First-principles data

MnCuP (space group Pnma) by r2SCAN meta-GGA → volume 13.4 Å³ per atom
Rb<sub>3</sub>VS<sub>4</sub> (space group I-43m) by derived from G0W0@HSE06 → widening of HSE06's gap by G0W0 0.85 eV
Mo<sub>9</sub>Ge (space group R-3m), spin polarization neglected by r2SCAN meta-GGA → volume 15.5 Å³ per atom
CrMnAsF (space group Pmmn) by r²SCAN+rVV10 → volume 16.5 Å³ per atom